Calculated properties

Q: What does DFT-PBEsol give for tetragonal KTlCl₄ (0 0 1) (space group I4₁/a) (3.8 Å film)?
A: The surface energy σ is 0.09 J/m2.

Task: estimate the optB88-vdW result for the (100) surface of BaMn2PAs (space group I4mm) (5.7 Å film) (remark: doubtful: it includes the strain energy of another functional's geometry).
Answer: surface energy σ 1.44 J/m2

Q: What does DFT-HSE06 give for rhombohedral Y₄Ru₂Ag (101̄1) (space group R3̄m) (8.2 Å film) (remark: doubtful: it includes the strain energy of another functional's geometry)?
A: The surface energy σ is 1.03 J/m2.

Q: What does BLYP give for rhombohedral Ni₂Sn₃ (101̄1) (space group R3̄c) (10.5 Å film) (remark: doubtful: it includes the strain energy of another functional's geometry)?
A: The surface energy σ is 0.61 J/m2.

Task: estimate the DFT (LDA) result for monoclinic Rb₂CaBr₄ (1 1 0) (space group C2/m) (8.2 Å film) (remark: doubtful: it includes the strain energy of another functional's geometry).
Answer: surface energy σ 0.25 J/m2

Q: What does DFT-r2SCAN give for the (10-10) surface of Ru2RhAl3 (space group P-3m1) (10.9 Å film)?
A: The surface energy σ is 2.82 J/m2.

Q: What does r²SCAN+D3(BJ)-ATM give for the (11-20) surface of NaBC (space group P63/mmc) (4.2 Å film)?
A: The surface energy σ is 1.98 J/m2.

Task: estimate the OFR2 result for L12 ScRh₃ (1 1 1) (4.5 Å film) (remark: doubtful: it includes the strain energy of another functional's geometry).
Answer: surface energy σ 2.06 J/m2

Q: What does DFT-HSE06 give for orthorhombic Y₃Ni₂Si₂ (0 1 0) (space group Immm) (6.1 Å film) (remark: doubtful: it includes the strain energy of another functional's geometry)?
A: The surface energy σ is 1.60 J/m2.

Task: estimate the DFT (LDA) result for hexagonal ScTe (112̄0) (space group P6₃/mmc) (10.2 Å film) (remark: doubtful: it includes the strain energy of another functional's geometry).
Answer: surface energy σ 0.89 J/m2

Task: estimate the DFT-HSE06 result for rhombohedral BaCoF₆ (112̄0) (space group R3̄m) (3.6 Å film).
Answer: surface energy σ 0.24 J/m2

Task: estimate the DFT (LDA) result for tetragonal Sn₅SSe₄ (1 0 0) (space group I4/mmm) (4.2 Å film) (remark: doubtful: it includes the strain energy of another functional's geometry).
Answer: surface energy σ 0.30 J/m2

Q: What does DFT-r2SCAN give for the (11-20) surface of ScSnO2 (space group R-3m) (9.6 Å film)?
A: The surface energy σ is 1.13 J/m2.

Q: What does DFT-r2SCAN give for orthorhombic TaNb₃C₂ (1 0 0) (space group Pmn2₁) (9.2 Å film)?
A: The surface energy σ is 3.33 J/m2.

Task: estimate the DFT-HSE06 result for tetragonal SrCuGe (1 1 0) (space group I4₁md) (7.6 Å film) (remark: doubtful: it includes the strain energy of another functional's geometry).
Answer: surface energy σ 0.82 J/m2

Task: estimate the DFT-r2SCAN result for the (11-20) surface of RbNiInCl6 (space group P312) (12.7 Å film).
Answer: surface energy σ 0.23 J/m2

Q: What does PET-OMAD-S (machine-learned potential) give for orthorhombic Ag₂H₂F₅ (1 0 0) (space group Immm) (5.3 Å film)?
A: The surface energy σ is 0.34 J/m2.

Task: estimate the DFT-PBEsol result for orthorhombic YBO₂Se (1 0 0) (space group Cmc2₁) (11.2 Å film).
Answer: surface energy σ 0.43 J/m2

Q: What does r²SCAN+rVV10 give for D023 MgAg₃ (1 0 0) (6.1 Å film) (remark: doubtful: it includes the strain energy of another functional's geometry)?
A: The surface energy σ is 1.23 J/m2.

Task: estimate the AM05 result for trigonal PdAuCuSn₂ (112̄0) (space group P3m1) (8.8 Å film) (remark: doubtful: it includes the strain energy of another functional's geometry).
Answer: surface energy σ 0.93 J/m2

Task: estimate the DFT-HSE06 result for tetragonal BaRuP (1 0 0) (space group P4/nmm) (8.1 Å film) (remark: doubtful: it includes the strain energy of another functional's geometry).
Answer: surface energy σ 1.02 J/m2

Task: estimate the DFT-HSE06 result for hexagonal FeAl₆Si₂ (101̄0) (space group P6̄2m) (5.8 Å film) (remark: doubtful: it includes the strain energy of another functional's geometry).
Answer: surface energy σ 0.75 J/m2

Task: estimate the r²SCAN+SOC result for orthorhombic VIr (1 0 0) (5.8 Å film).
Answer: surface energy σ 3.27 J/m2

Q: What does DFT-PBEsol give for hexagonal Y₂FeCo₃ (101̄0) (space group P6₃/mmc) (13.2 Å film)?
A: The surface energy σ is 1.57 J/m2.

Q: What does SevenNet-l3i5 (machine-learned potential) give for monoclinic Cs₂Cd₂SnTe₄ (0 1 0) (space group C2/m) (4.6 Å film)?
A: The surface energy σ is 0.14 J/m2.

Task: estimate the SG4 result for the (110) surface of NbRuNiAl (space group F-43m) (4.3 Å film).
Answer: surface energy σ 2.24 J/m2

Q: What does MACE-MPA-0 (machine-learned potential) give for tetragonal MoFePtNi (1 0 0) (space group I4̄m2) (3.6 Å film)?
A: The surface energy σ is 2.25 J/m2.

Q: What does PET-MAD-S 1.6 (machine-learned potential) give for hexagonal Hf₂GeN (112̄0) (space group P6₃/mmc) (8.0 Å film)?
A: The surface energy σ is 1.96 J/m2.

Q: What does DFT-HSE06 give for tetragonal Cu₃SbTe₄ (1 0 0) (space group I4̄2m) (12.1 Å film) (remark: doubtful: it includes the strain energy of another functional's geometry)?
A: The surface energy σ is 0.46 J/m2.

Task: estimate the MS-B86bl result for the (001) surface of PtAg2 (space group P2/m) (12.3 Å film) (remark: doubtful: it includes the strain energy of another functional's geometry).
Answer: surface energy σ 1.17 J/m2

Task: estimate the MACE-MPA-0 (machine-learned potential) result for trigonal SnGeSiO₆ (112̄0) (space group P312) (7.2 Å film).
Answer: surface energy σ 1.19 J/m2

Q: What does DFT (LDA) give for orthorhombic GaAlAsSb (0 1 0) (space group Pmm2) (10.5 Å film) (remark: doubtful: it includes the strain energy of another functional's geometry)?
A: The surface energy σ is 0.73 J/m2.